A zinc atom occupying a silicon lattice site (Zn$_{Si}$) in zincblende Si$_{0.5}$Ge$_{0.5}$ (an ordered alloy, charge -1, spin 1/2, about Cs symmetry, nucleus: Ge with 3 Si at 2.38 to 2.39 Å and 1 Zn at 2.50 Å, with the most spin) was studied in PBEsol on HSE06 geometries (remark: probably depends on the cell's size; the isotropic part lacks core polarization), where its isotropic hyperfine coupling A$_{iso}$ of the ⁷³Ge nucleus equals -24.3 MHz and its ⁷³Ge anisotropic hf coupling A$_{aniso}$ (A∥ = A$_{iso}$ + 2A_aniso) equals -7.67 MHz.

Within rev-vdW-DF2, an ordered monolayer of the thiol C11H22S (R-SH → RS* + H*, R = undec-10-enyl, H* on a surface anion) on pristine (110) surface of rutile SnO$_{2}$ (remark: not checked against measurements; sensitive to the slab's thickness; a small difference, which magnifies errors) is found to have a ΔE$_{rxn}$ per additional molecule for a coverage change from 2.33 to 3.11 nm⁻² (exothermic if negative) of -2.2 eV and a ΔE$_{rxn}$ per additional molecule for a coverage change from 3.11 to 4.66 nm⁻² (exothermic if negative) of -0.9 eV.

An unsupported Ø 0.57 nm nanowire with [100] axial orientation, made of tungsten nitride W$_{2}$N (I4$_{1}$/amd, tetragonal) (9 atoms per repeat, as W6N3, 300 K, current along the wire) was studied in r²SCAN (remark: not checked against measurements; partly reconstructed from the ideal cut; magnetic here, unlike the bulk, perhaps spuriously; gapped, so only thermal carriers conduct and the value is very unsure), where its ballistic Landauer conductance equals 0.0993 G₀, its ballistic conductance per unit cross-sectional area equals 0.0304 ×10¹⁵ S/m², its ballistic conductance per unit area relative to bulk equals 0.0346 and its (σ/τ)/(σ/τ)_bulk at equal constant τ equals 0.0158.

Within r²SCAN, an O atom (neighbours In at 2.05 Å (which has 7 O), In at 2.09 Å (5 O), Ga at 2.11 Å (5 O), In at 2.14 Å (5 O); 2.52 Å from the defect) at interstitial H (charge -1; as H on metal; nearest metals Ga at 1.6 Å, In at 2.1 Å, In at 2.6 Å, In at 3.2 Å and In at 3.5 Å) in amorphous In-Ga-O with In:Ga = 2:1 (remark: such values missed their lab check; a learned potential made the glass; usually not the lowest form at this charge) is found to have a ¹⁷O quadrupole coupling C_Q (eQV_zz/h) of 2.16 MHz and an asymmetry parameter of the nuclear quadrupole interaction of 0.51.

adsorbed SiBr$_{3}$Cl on the silicon-terminated (210) surface of HfSi (indexed with b < c < a) was studied in rev-vdW-DF2, where its ΔE$_{ZPE}$ upon adsorption equals 0.01 eV, its net atoms-in-molecules (AIM) charge of the adsorbate equals -0.19 e, its ΔΦ$_{ads}$ at an area of 1.07 nm² per adsorbate equals -0.31 eV and its highest-frequency harmonic mode of the adsorbate equals 546 cm-1.

Within GGA-PBEsol, the band of the rock of CH2 bonded to C and Si (mixed with the rock of CH3 bonded to C; one mode per cell) at the reacting site after the step N-H* + Si(nPr)Cl3 → N-Si(nPr)Cl2* + HCl on β-Si$_{3}$N$_{4}$(0001) with surface densities of 6.0 nm⁻² for NH$_{2}$ and 6.0 nm⁻² for NH (1.5 nm² cell) (remark: such values missed their lab check in r2SCAN+rVV10; the product may have lower forms) is found to have a harm. freq. of 788 cm-1.

Within RPBE on rescaled r²SCAN geometries, a freestanding 0.71 nm (111) film of Al$_{3}$Sc intermetallic (Pm$\bar{3}$m, cubic) (3 atomic layers, 300 K, current along [10-1]) (remark: not checked against measurements; very sensitive to the Fermi level) is found to have a ballistic conductance normalised to width of 2.76 G₀/nm, a ballistic conductance per unit cross-sectional area of 0.298 ×10¹⁵ S/m², a ballistic conductance per unit area relative to bulk of 0.531 and a (σ/τ)/(σ/τ)_bulk at equal constant τ of 0.199.

zinc-doped InAlP$_{2}$ (P-4m2) with [Zn_Al] = 1.4×10²¹ cm⁻³ (12.5% of that sublattice) (ordered alloy, periodic array of neutral dopants, at the undoped r2SCAN lattice, no spin-orbit coupling) was studied in TASK on r²SCAN geometries (remark: not checked against measurements), where its scattering potential of the dopant for valence band holes (product of cell volume and r.m.s. matrix element, wave vector change 0.78 Å⁻¹, 0.21 eV from the band edge) equals 60 eV Å³.

Within PBEsol on HSE06 geometries, a vacancy–hafnium defect pair (V$_{Al}$–Hf$_{Al}$) in aluminum nitride AlN (charge +1, spin 3/2, about Cs symmetry, nucleus: Al with 4 N at 1.85 to 1.89 Å, 3.82 Å from the atom with the most spin, mean of 2 alike) (remark: the ground state is unsure; the isotropic part lacks core polarization) is found to have a ²⁷Al Fermi contact coupling A$_{iso}$ of -7.20 MHz and an axial part b of the aluminum-27 hyperfine interaction (A∥ = A$_{iso}$ + 2b) of 0.41 MHz.

Within GGA-PBEsol, the band of the O-H stretch of weakly hydrogen-bonded OH bonded to Si (the lower in wavenumber of 2 such; 3 modes per cell) at the reacting site before the step O-H* + Si(nPr)(OMe)3 → O-Si(OMe)3* + C3H8 on hydroxylated α-cristobalite SiO$_{2}$(101) (single silanols, 4.9 OH/nm²) (1.6 nm² cell) is found to have an average length of the stretching bonds of 0.985 Å.

Within rev-vdW-DF2, the Langmuir–Hinshelwood step between Ir(hfac)* and O* forming Ir(CF$_{3}$C(O)CC(CF$_{3}$)O)* and OH* on Ir(100) (hfac: hexafluoroacetylacetonate) (remark: this method missed its lab check) is found to have an E$_{act}$ vs. separately adsorbed reactants of 1.03 eV.

the reaction CH2CCHC(CH2)O* → CH2CCHCCH2* + O* on Al/Cu-terminated η2-CuAl(001) (axes b < c < a) was studied in r²SCAN+rVV10//rev-vdW-DF2 (remark: the same calculation in rev-vdW-DF2 missed its lab check; a much lower path may exist), where its activation energy from the adsorbed reactant equals 1.63 eV.

Zn2SnO4 (P4122) with Al on 3.12% of the Zn sites (7.7×10²⁰ cm⁻³) (periodic array of neutral dopants, site beside 6 O, at the undoped r2SCAN lattice, no spin-orbit coupling) was studied in LAK on r²SCAN geometries (remark: the same calculation in HSE06 missed its lab check), where its optical effective mass for E ∥ c (pure host, rigid bands, equal electron count) equals 0.403 m_e and its basal-plane (⊥ c) electron conductivity mass of the pristine host under equivalent rigid-band n-type doping equals 0.398 m_e.

the reaction Rh(CH2CHCH2)3* → Rh(CH2CHCH2)2* + CH2CHCH2* on Rh(211) precovered with 7.3 CO per nm² (1.78 nm² cell) was studied in harmonic transition-state theory on optB88-vdW//rev-vdW-DF2 (remark: the same calculation in rev-vdW-DF2 missed its lab check on clean surfaces' barriers; any barrier to entering the layer is left out; may be too fast, as any rise to the separated fragments isn't counted), where its log10 of the reactive sticking probability at 300 °C, assuming no blocking by the layer equals 0.0.

Within DD-PBE0 on HSE06 geometries, a molybdenum–gallium defect pair (Mo$_{In}$–Ga$_{In}$) in cubic In$_{2}$O$_{3}$ (charge +2, spin 1/2, on the In site with 6 O at a mean 2.19 Å and the In site with 6 O at a mean 2.19 Å, about C1 symmetry, nucleus: In with 6 O at 2.11 to 2.30 Å, 3.37 Å from the atom with the most spin) (remark: the isotropic part lacks core polarization) is found to have a ¹¹⁵In isotropic hyperfine constant of 203 MHz and an anisotropic ¹¹⁵In hyperfine interaction constant b (A∥ = a + 2b) of 4.84 MHz.

Interstitial C in MgZn7Se8 (F-43m) (an ordered alloy, in the growth that favours it most, with chemical potentials relative to the elements of 0 eV for C) was studied in r²SCAN with HSE06 band edges (remark: a lower state may be missing; not checked against measurements), where its formation energy ΔE$_{f}$ with the Fermi level at the center of the bandgap equals 5.39 eV.